r2SCAN+rVV10 run on clean β-Si3N4(0001) surface, surface N atom (bonded to 2 Si, and to Si of the adsorbate; 0.1 Å below the adsorbate-free surface's top heavy atom) beside reacted SiH(NMe2)3 (split into C6H18N3Si (on N and Si) and H (on N)), coverage 0.67 × 10¹⁴ cm⁻² (remark: the surface is metastable, as it has a lower form; other products may be lower) finished: shortest N–Si bond = 1.73 Å, distance from N to its farthest bonded Si neighbor = 1.80 Å, N–Si(ads) bond length = 1.82 Å